As measured, the (110) surface of GaSb (F-43m) has an ionisation energy of 4.76 eV (single crystal, (110) face, photoelectric threshold). When the (1 1 0) face of gallium antimonide-I (film thickness 13.0 Å) is calculated with DFT-LDA, the VBM depth below vacuum is 4.57 eV.